First-principles data

A C atom (in C4H10AlO; bonded to 3 H and Al) of the adsorbed product of the step O-H* + AlMe2(OiPr) → O-AlMe(OiPr)* + CH4 on hydroxyl-terminated monoclinic HfO2 (-111) (terminal OH: 2.3 nm⁻², bridging OH: 2.3 nm⁻², H2O: 2.3 nm⁻²) (adsorbed at an areal density of 0.76/nm²) was studied in HSE06 ΔSCF on r²SCAN+rVV10 geometries (remark: its lab check passed, but had no case like this; the product may have lower forms), where its C 1s BE (vs. E_vac of the adsorbate-free surface, one-point calibration to experiment) equals 288.69 eV.